{"compound": "HSnPO3", "system": "2D slab, +0.75% uniaxial strain in its plane, at right angles to a shortest lattice vector", "method": "r²SCAN", "electron affinity [eV]": 1.79}